triclinic B₃Ga₂O₂₀P₅ [P1, triclinic] was studied in DFT-r2SCAN, where its E_form equals -2.4 eV per atom.
Within DFT-r2SCAN, orthorhombic Au₂Na₂Sn [Fdd2, orthorhombic] is found to have an E_form of -0.4 eV per atom.